At the PBEsol level, Si: the Si(001) surface with 6 O added, structure 84bd3a shows an energy difference ΔE with respect to the starting configuration of -7.24 eV.